With transition-state theory on ωB97M-V//r²SCAN+rVV10, we obtain for a full inhibitor layer of pyridine (bound by pyridine → pyridine*) on amorphous SiO₂ film surface with an areal OH density of 4.1/nm² (in-plane cell area 1.45 nm², areal density of 2.1 molecules/nm²) (remark: r2SCAN+rVV10 missed its lab check on layers' densities and losses; one more molecule would fit; one patch of a glass that a learned potential made; the slab has a lower form; this layer may not form) a log10 of the rate constant of molecular desorption in s⁻¹ (150 °C) of 8.5, a log10 of the rate constant of molecular desorption in s⁻¹ (250 °C) of 10.1, a log10 of the rate constant of molecular desorption in s⁻¹ (350 °C) of 11.2 and a log10 of the rate constant of molecular desorption in s⁻¹ (450 °C) of 11.9.